DFT results

- H2S·2HF (P1, no. 1): r2SCAN+rVV10 shifted to the HSE06 gap refractive index for 589 nm light polarised at an angle of 30° to the b-axis 1.44, RI at 589 nm (vibration direction 52° from a) 1.47, principal refractive index at 589 nm (axis inclined 38° to c) 1.51
- BiNaK2O4 (I-4, no. 82): r2SCAN shifted to the HSE06 gap ordinary index n_o at 589 nm (E ⊥ c) 1.86, index of refraction along c at a wavelength of 589 nm 1.83
- BiTi4S8 (C2): r2SCAN shifted to the HSE06 gap RI at 589 nm (vibration direction 6° from a) 2.90, RI at 589 nm (close to the ab-plane normal) 2.93, refractive index along the b axis at 589 nm 4.14
- U(BH4)4 (Cmcm): r2SCAN+rVV10 shifted to the HSE06 gap refractive index at 589 nm for light polarized along a 1.79, refractive index along the b axis at 589 nm 1.85, index of refraction along c at a wavelength of 589 nm 1.81